Formula & Space group & Case & Method & Remark & Calculated band gap [eV] \\
\hline
Re2V2TaSc & Imm2, orthorhombic & at 4 GPa & PBEsol & - & 0.0 \\
ordered Sn0.5Ge0.5Se & - & 2D sheet & PBE & doubtful: the k-points may have missed a band edge, or a crossing of bands & 1.1 \\
SrLi4Se2I2 & P4/mmm, tetragonal & [110] axis strained uniaxially by -1% & HSEsol & - & 3.0 \\
yttrium disilicate (Y2Si2O7) & P2_1/m, monoclinic & - & PBEsol & - & 5.2 \\